DFT results

trigonal calcium lanthanum palladium arsenide CaLaPd2As2 in No. 164 (-2.25% biaxial strain parallel to (0001)) was studied in SCAN, where its average DOS within approximately ±0.2 eV of the Fermi level equals 0.214 states/eV per atom.
hexagonal zirconium lead cadmium carbide Zr4PbCdC2 in No. 187 (same cell size and shape as Zr4GeCdC2) was studied in PBEsol, where its average DOS within approximately ±0.2 eV of the Fermi level equals 0.519 states/eV per atom.